We ran r2SCAN+rVV10 on trigonal Si3N4(10-10) with a PrMg(110) overlayer (remark: this method failed a lab check: work of separation) and found that its ideal work of separation is 3.03 J/m2.

We ran r2SCAN+rVV10 on InNbO4(110) with an YB12(110) overlayer (remark: this method failed a lab check: work of separation) and found that its ideal work of separation is 2.43 J/m2.

When Cu(111) with a CaF2(111) overlayer is calculated with r2SCAN+rVV10 (remark: this method missed its lab check), the film material's bulk static relative permittivity normal to the interface is 7.05 and the optical dielectric constant of the film's bulk crystal along the film normal is 2.20.

We ran DFT-r2SCAN on the Au(Cr) alloy at 800 K and found that its grain boundary segregation free energy is -0.151 eV, its solute segregation energy at the strongest trapping site is -0.031 eV and its volume change per solute atom is -1.856 Å3.

When R3m GeTe(11-20) on P-31m CaSb2O6(10-11) is calculated with r2SCAN+rVV10 with HSE06 band edges, the valence band step from CaSb2O6 to GeTe is 3.40 eV and the conduction band step from CaSb2O6 to GeTe is -0.70 eV.

We ran r2SCAN+rVV10 on the interface between CuAu(101) and LaAlO3(11−20) (remark: this method failed a lab check: a work of adhesion's change between two substrates) and found that its ideal work of separation is 0.89 J/m2, its work of adhesion (capped at twice the metal surface energy) is 0.89 J/m2 and its Young contact angle θY is 112 °.

When the interface between CuPd(110) and Si2N2O(010) is calculated with r2SCAN+rVV10 with HSE06 band edges, the Schottky barrier height for electrons is 4.39 eV.

When the LaVO4(001)/HgCdO2(100) interface is calculated with r2SCAN+rVV10 with HSE06 band edges, the valence band step from HgCdO2 to LaVO4 is -1.44 eV and the conduction band step from HgCdO2 to LaVO4 is 1.83 eV.

We ran DFT-r2SCAN on a Rh2Sn/GaN(10-10) Schottky junction and found that its specific interfacial energy is 1.54 J/m2.

We ran r2SCAN+rVV10 on BiTaO4(010) with a SrMg2Bi2(0001) overlayer and found that its ideal work of separation is 1.75 J/m2, its shortest nearest-neighbor distance across the interface is 1.94 Å and its dipole-induced potential shift at the interface is 0.99 eV.

When InGaO3(10-10) with a Nb3B2(100) overlayer is calculated with r2SCAN+rVV10 (remark: this method failed a lab check: work of separation), the ideal work of separation is 2.76 J/m2.

When MoP2(111)/YOF(0001) is calculated with r2SCAN+rVV10 with HSE06 band edges (remark: this method failed a lab check: a barrier's change between two metals on one substrate), the Schottky barrier height for electrons is 3.12 eV and the Schottky barrier height for holes is 3.54 eV.